First-principles data

C15H10O6Zn (space group No. 13); r2SCAN+rVV10; E_exf (unrelaxed layer) 38.8 meV/Å²; repeat distance per layer in the bulk 6.37 Å; distance of closest approach between atoms of different layers 1.64 Å
Cu2O6Se3 (space group No. 2); r2SCAN+rVV10; E_exf (unrelaxed layer) 24.2 meV/Å²; repeat distance per layer in the bulk 6.13 Å; distance of closest approach between atoms of different layers 2.78 Å
KAl2(PO4)2F·4H2O (space group No. 32); r2SCAN+rVV10; E_exf (unrelaxed layer) 247.3 meV/Å²; repeat distance per layer in the bulk 5.47 Å; distance of closest approach between atoms of different layers 1.71 Å
C5H4N2O7U (space group No. 14); r2SCAN+rVV10; E_exf (unrelaxed layer) 23.6 meV/Å²; repeat distance per layer in the bulk 4.09 Å; distance of closest approach between atoms of different layers 1.73 Å
CuS5Sb2Sc (space group No. 36); r2SCAN+rVV10; E_exf (unrelaxed layer) 85.6 meV/Å²; repeat distance per layer in the bulk 8.96 Å; distance of closest approach between atoms of different layers 3.02 Å
MnSbO2At (space group P21/m); r2SCAN+rVV10; E_exf (unrelaxed layer) 29.5 meV/Å²; repeat distance per layer in the bulk 7.35 Å; distance of closest approach between atoms of different layers 3.64 Å
AgBSe2 (space group No. 15); r2SCAN+rVV10; E_exf (unrelaxed layer) 31.2 meV/Å²; repeat distance per layer in the bulk 4.21 Å; distance of closest approach between atoms of different layers 3.27 Å
BiInS2 (space group No. 11); r2SCAN+rVV10; E_exf (unrelaxed layer) 45.0 meV/Å²; repeat distance per layer in the bulk 4.53 Å; distance of closest approach between atoms of different layers 3.17 Å
C20H34N4O18U2 (space group P-1); r2SCAN+rVV10; E_exf (unrelaxed layer) 21.2 meV/Å²; repeat distance per layer in the bulk 6.20 Å; distance of closest approach between atoms of different layers 2.20 Å
Sm2(C4O4)3·4H2O (space group No. 14); r2SCAN+rVV10; E_exf (unrelaxed layer) 91.7 meV/Å²; repeat distance per layer in the bulk 8.23 Å; distance of closest approach between atoms of different layers 1.67 Å
PdSbTe3 (space group C2/m); r2SCAN+rVV10; E_exf (unrelaxed layer) 49.8 meV/Å²; repeat distance per layer in the bulk 5.76 Å; distance of closest approach between atoms of different layers 3.38 Å